Relaxed structures from a DFT study of SiCl4 adsorbed on Si-terminated NbSi2(10-12) precovered with 3.3 N(CH3)2 per nm²

They can include metastable forms and reference structures, such as a clean host or a free molecule. Learned potentials proposed many of the starting structures, and made any amorphous part.

A slab (C10H30N5Nb27Si60), relaxed in rev-vdW-DF2 with the first 45 atoms held:
132
Lattice="14.3393 0 0 -4.658 10.7008 0 0 0 30" pbc="T T F"
Si 10.837 1.617 6
Si 6.56 2.243 6.037
Si -0.275 5.184 6
Si 9.787 5.81 6.037
Si 2.952 8.751 6
Si -1.325 9.377 6.037
Si 13.782 0.504 6.487
Si 2.67 4.071 6.487
Si 5.897 7.638 6.487
Nb 8.364 0.541 6.881
Si 4.105 1.081 6.863
Nb 11.592 4.108 6.881
Si 7.332 4.648 6.863
Nb 0.479 7.674 6.881
Si 10.559 8.215 6.863
Nb 0.284 2.986 7.313
Nb 3.511 6.553 7.313
Nb 6.738 10.12 7.313
Nb 1.702 0.082 7.744
Nb 4.929 3.648 7.744
Nb 8.156 7.215 7.744
Si 9.119 3.031 7.763
Si -1.993 6.598 7.763
Si 1.234 10.165 7.763
Si 12.238 1.901 8.138
Si 1.126 5.468 8.138
Si 4.353 9.035 8.138
Si 6.803 2.023 8.588
Si 2.526 2.649 8.626
Si 10.03 5.59 8.588
Si 5.753 6.216 8.626
Si -1.082 9.157 8.588
Si 8.981 9.783 8.626
Si 9.748 0.911 9.076
Si -1.364 4.478 9.076
Si 1.863 8.045 9.076
Nb 4.331 0.947 9.47
Si 0.071 1.487 9.451
Nb 7.558 4.514 9.47
Si 3.298 5.054 9.451
Nb 10.785 8.081 9.47
Si 6.525 8.621 9.451
Nb 10.589 3.393 9.901
Nb -0.523 6.96 9.901
Nb 2.704 10.526 9.901
Nb 12.005 0.505 10.301
Si 5.079 3.42 10.298
Nb 0.89 4.063 10.309
Si 8.322 7.01 10.312
Nb 4.117 7.631 10.298
Si -2.8 10.557 10.306
Si 8.227 2.286 10.715
Si 11.445 5.851 10.73
Si 0.332 9.425 10.715
Si 1.722 6.616 11.143
Si 4.937 10.18 11.135
Si 2.716 2.446 11.228
Si 12.835 3.063 11.204
Si 9.177 9.578 11.212
Si 5.933 6.034 11.292
Si 5.707 1.329 11.725
Si -2.169 8.463 11.725
Si 8.98 4.887 11.754
Nb 0.318 1.375 12.009
Nb 3.553 4.947 12.018
Nb 6.781 8.541 11.984
Si 10.399 1.889 12.186
Si -0.697 5.455 12.201
Si 2.532 9.027 12.191
Nb 3.329 0.228 12.388
Nb 6.557 3.774 12.354
Nb 9.803 7.362 12.382
Si 12.236 0.32 12.892
Nb 7.951 0.834 12.889
Si 1.119 3.812 12.946
Nb 11.224 4.354 12.913
Si 4.369 7.436 12.923
Nb 0.075 7.975 12.888
Si 4.139 2.671 13.178
Si -3.757 9.784 13.16
Si 7.374 6.308 13.283
Si 1.819 6.202 13.52
Si 5.14 9.868 13.522
Si 8.796 3.229 13.586
Si -2.29 6.768 13.597
Si 0.926 10.34 13.577
Si 12.978 2.53 13.83
N 6.697 0.32 14.874
N 9.934 3.826 14.902
N -1.188 7.562 14.855
N 6.926 6.377 14.98
H -2.085 9.489 15.03
H 5.788 2.221 15.124
H 6.07 4.46 15.08
H 10.478 1.782 15.216
H -0.317 5.67 15.247
H 9.389 5.864 15.17
H 7.788 8.279 15.244
H 2.821 9.058 15.174
H 13.587 0.015 15.261
N 13.414 2.105 15.486
C 6.245 1.431 15.73
C 6.11 5.395 15.66
C -1.661 8.701 15.664
C 10.264 2.69 15.795
C 9.662 4.99 15.765
H 5.064 5.747 15.786
C -0.61 6.575 15.79
C 7.123 7.578 15.769
C 2.574 9.957 15.755
C 13.881 0.816 15.954
H 6.161 8.101 15.964
H 0.647 0.783 16.058
H -1.189 4.07 16.154
H -0.806 9.129 16.217
H 7.109 1.855 16.269
H 10.577 5.226 16.336
H 0.286 7.002 16.272
H 3.487 10.319 16.256
H 11.145 2.938 16.402
C -0.634 3.165 16.429
H -2.43 8.374 16.39
H 5.5 1.079 16.47
H 9.414 2.487 16.474
H 0.449 3.417 16.456
H 8.85 4.768 16.484
H 1.825 9.687 16.525
H -1.347 6.311 16.573
H 6.516 5.168 16.666
H 7.573 7.327 16.75
H 13.439 0.592 16.944
H -0.934 2.87 17.452
